Computed values

According to MACE-MPA-0 (machine-learned potential), rhombohedral SrLa2SnO6 (space group R3) (remark: without LO-TO splitting) has an ω_max(Γ) of 544 cm^-1.
At the DFT (r2SCAN) level, monoclinic NaTlIn2Cl4 (space group P2/m) (remark: without LO-TO splitting) shows an ω_max(Γ) of 171 cm^-1.